compound, space group, case, method, result
AlCo₃Mn₂, "Cmmm, no. 65", +1% strain applied along the [001] axis, optPBE-vdW, DOS within ~0.2 eV of EF 0.429 states/eV per atom; spin polarisation near the Fermi level 88.59 %; largest local magnetic moment (spin contribution) 2.656 Bohr magnetons
SiGeO₄, "I4̄, no. 82", -, CAM-B3LYP, threshold energy for strong absorption (10 per micrometer) 10.86 eV; spectral reflectance at 589 nm 3.086 %; index of refraction at 589 nm 1.426; 589 nm extinction coefficient 0.000; index of refraction at 193 nm 1.484; 193 nm extinction coefficient 0.000
Cs2SeI6, Fm-3m, -, N12, electron band mass 0.29 m_0
CuY₂O₄, "I4/mmm, no. 139", same cell size and shape as Ce₂CuO₄, DFT (r2SCAN), B0 109 GPa
Cs₂N₃Cl, "P4/mbm, no. 127", -, DFT (r2SCAN), ΔHf -0.9 eV/atom
Ta₂LiNaO₆, "R3, no. 146", "R3 configuration, 23% heteroatomic pairs", SG4, V/N 12 Å³ per atom
TaLaO₄, "I4₁/a, no. 88", P = 20 GPa, DFT (PBEsol), electron band mass 1.69 m_0
Ba4Pt, Pm-3m, +0.75% biaxial strain in the (001) plane, hybrid DFT (HSE06), DOS within ~0.2 eV of EF 0.752 states/eV per atom; energy relative to the unstrained structure 0.512 meV atom⁻¹; half-trace of the in-plane stress tensor (compression negative) 0.240 GPa